First-principles data

[PET-OMat-S (machine-learned potential)] Ni2Y [Fd-3m]: E_form = -0.4 eV/atom
[GGA-PBEsol] Ga2FeSe4 [I-42m] (remark: doubtful: it includes the strain energy of another functional's geometry): E_form = -0.4 eV/atom
[PET-OMat-S (machine-learned potential)] TiNbAl6 [Cmmm]: E_form = -0.4 eV/atom
[PW91] GeBi2S2Te2 [I-4m2] (remark: doubtful: it includes the strain energy of another functional's geometry): E_form = -0.1 eV/atom
[GGA-PBE] Ga7YN8 [Cmmm] (remark: doubtful: it includes the strain energy of another functional's geometry): E_form = -0.4 eV/atom
[LDA] NiAg [P3m1] (remark: doubtful: it includes the strain energy of another functional's geometry): E_form = 0.2 eV/atom
[BLYP] RuPt3Ti4Si8 [Pm] (remark: doubtful: it includes the strain energy of another functional's geometry): E_form = -0.3 eV/atom
[MACE-MPA-0 (machine-learned potential)] Cu3Co [P-6m2]: E_form = 0.1 eV/atom